Computed values

Formula, Space group, System, Theory, Remark, Ionization energy [eV]
ordered HgS0.5Te0.5, I-42d, "(110) face, 8.8 Å thick film", PBEsol, -, 5.20
Cd2Zn3S3Se2, Imm2, "(100) face, 7.9 Å thick film", HSE06, -, 6.43
Cs3H2F, I4/mmm, "(100) face, 8.7 Å thick film", LDA, -, 2.55
KNaZnO2, C2/c, "(001) face, 8.9 Å thick film", HSE06, -, 4.50
Cs2SbOF5, I4mm, "(100) face, 6.3 Å thick film", HISS, -, 7.81
CaSe2O5, C2/c, "(001) face, 10.7 Å thick film", HISS, -, 7.88
K2PtH4, P42/mnm, "(100) face, 8.3 Å thick film", PBEsol, -, 4.85
K2MgSnTe4, I-42m, "(100) face, 8.6 Å thick film", HSE06, -, 6.10
Rb2HOBr, P21/m, "(010) face, 6.6 Å thick film", LDA, -, 4.63
Li2TeF6, P-31m, "(10-10) face, 13.1 Å thick film", PBEsol, -, 6.42
CaTiO3, R-3, "(10-11) face, 13.1 Å thick film", HSE06, -, 6.00
BaO6Cl2, Fdd2, "(010) surface, 6.7 Å film", r2SCAN, -, 7.46
Pb2FeTaO6, I4/m, "(100) face, 11.2 Å thick film", PBEsol, not the ground state, 4.99
CsBr, -, "(10-10) film, about 13 Å thick, with K for the outermost Cs", r2SCAN, -, 5.67
ordered Si0.5Ge0.25Sn0.25, Ama2, "(100) face, hydrogen-terminated film, 10.0 Å thick", rev-vdW-DF2, -, 4.63
Ag2SnSSe2, Cmc21, "(010) face, 7.2 Å thick film", r2SCAN+rVV10, -, 5.60
CaMgF4, C2/c, "(010) face, 10.8 Å thick film", r2SCAN, -, 9.44
BeH2, I-42d, "(110) surface, 8.3 Å film", LDA, -, 7.38
Cs2K2OsO4, C2/m, "(010) surface, 9.6 Å film", r2SCAN+D3(BJ), -, 2.41
LaSeO3F, P21/m, "(001) face, 13.4 Å thick film", PBEsol, -, 5.51
ordered Hg0.5Zn0.5O, I-42d, "(110) face, 5.3 Å thick film", vdW-DF3-opt1, -, 6.34
YFeF6, Fm-3m, "(110) face, 8.7 Å thick film", HISS, -, 8.91
AgAlO2, -, "(100)-oriented slab, thickness ~11 Å, Cu replacing the outermost Ag atoms", HSE12+SOC, -, 5.76
MgBe2P2, P-3m1, "(10-11) surface, 14.0 Å film", HSEsol, -, 4.55
La2GaN3, C2/c, "(001) face, 17.8 Å thick film", MS-B86bl, -, 3.73
KNO2, P21/c, "(001) face, 13.4 Å thick film", HSE06, -, 6.16
Al2BP3, -, "(100)-oriented slab, thickness ≈ 7 Å, indices referred to the ordered cell, As substituted for the outermost P", r2SCAN, -, 5.54
Ca2HgBr6, C2/m, "freestanding sheet, 1-layer slab", TASK, -, 7.67
ε-InSe, -, "freestanding sheet, 1-layer slab", LDA, -, 6.07
EuHfS3, Pnma, "(100) face, 14.1 Å thick film", r2SCAN, -, 4.29
TiSiO4, P-421m, "(001) face, 17.1 Å thick film", r2SCAN, -, 5.12
BiTeS, C2/m, "(010) face, 4.3 Å thick film", r2SCAN, -, 4.65